Within PBEsol + dilute-defect thermodynamics, an Al interstitial in tetragonal intermetallic Al4Ca [I4/mmm] (remark: not checked against measurements) is found to have an effective energy of formation of the defect at low temperature, stoichiometric crystal of 1.67 eV. W on Al's site in Al5W [P6322] (the 2b Al site) was studied in RPBE + dilute-defect thermodynamics (remark: not checked against measurements), where its effective energy of formation of the defect at low temperature, stoichiometric crystal equals 1.50 eV. An Al interstitial in cubic intermetallic Al2La [Fd-3m] was studied in RPBE + dilute-defect thermodynamics (remark: not checked against measurements), where its effective energy of formation of the defect at low temperature, stoichiometric crystal equals 3.01 eV. Within r2SCAN + dilute-defect thermodynamics, an Al-site vacancy in trigonal intermetallic Pd2Al3 [P-3m1] (Al 2d site) (remark: not checked against measurements) is found to have an effective energy of formation of the defect at low temperature, stoichiometric crystal of 2.27 eV. A Si-site vacancy in orthorhombic hafnium disilicide [Cmcm] (Wyckoff 4c site of Si, shortest interatomic distance 2.39 Å (to Si)) was studied in PBEsol + dilute-defect thermodynamics (remark: not checked against measurements), where its effective energy of formation of the defect at low temperature, stoichiometric crystal equals 0.82 eV. Interstitial Si in HfSi [Pnma] was studied in RPBE + dilute-defect thermodynamics (remark: not checked against measurements), where its effective energy of formation of the defect at low temperature, stoichiometric crystal equals 4.49 eV. An Au-site vacancy in monoclinic intermetallic AuAl [P21/m] (the 2e Au site whose nearest neighbor is Al at 2.59 Å, cell with β = 92°) was studied in PBEsol + dilute-defect thermodynamics (remark: not checked against measurements), where its effective energy of formation of the defect at low temperature, stoichiometric crystal equals 0.88 eV. Antisite Zr on the Al sublattice in hexagonal intermetallic Zr4Al3 [P6/mmm] was studied in RPBE + dilute-defect thermodynamics (remark: not checked against measurements), where its effective energy of formation of the defect at low temperature, stoichiometric crystal equals 1.39 eV. Within RPBE + dilute-defect thermodynamics, a Si-site vacancy in cubic rhodium monosilicide [P213] (remark: not checked against measurements) is found to have an effective energy of formation of the defect at low temperature, stoichiometric crystal of 1.00 eV. Within PBEsol + dilute-defect thermodynamics, a Mo-site vacancy in rhombohedral intermetallic Al5Mo [R-3c] (remark: not checked against measurements) is found to have an effective energy of formation of the defect at low temperature, stoichiometric crystal of 1.26 eV. Antisite Co on the Si sublattice in cubic cobalt monosilicide [P213] was studied in RPBE + dilute-defect thermodynamics (remark: not checked against measurements), where its effective energy of formation of the defect at low temperature, stoichiometric crystal equals 1.15 eV. An Al-site vacancy in tetragonal intermetallic Al3Hf [I4/mmm] (Al(4d) site in the D0_22 phase) was studied in RPBE + dilute-defect thermodynamics (remark: not checked against measurements), where its effective energy of formation of the defect at low temperature, stoichiometric crystal equals 2.39 eV. Within r2SCAN + dilute-defect thermodynamics, off-center substitutional Si at the Lu site in orthorhombic lutetium monosilicide [Cmcm] (remark: not checked against measurements) is found to have an effective energy of formation of the defect at low temperature, stoichiometric crystal of 2.89 eV. Within PBEsol + dilute-defect thermodynamics, a Sc interstitial in orthorhombic scandium monosilicide [Cmcm] (remark: not checked against measurements) is found to have an effective energy of formation of the defect at low temperature, stoichiometric crystal of 5.48 eV. Within r2SCAN + dilute-defect thermodynamics, antisite Zr on the Al sublattice in cubic zirconium trialuminide [Pm-3m] (remark: not checked against measurements) is found to have an effective energy of formation of the defect at low temperature, stoichiometric crystal of 1.02 eV. Within PBEsol + dilute-defect thermodynamics, antisite Hf on the Si sublattice in tetragonal dihafnium silicide [I4/mcm] (remark: not checked against measurements) is found to have an effective energy of formation of the defect at low temperature, stoichiometric crystal of 3.48 eV.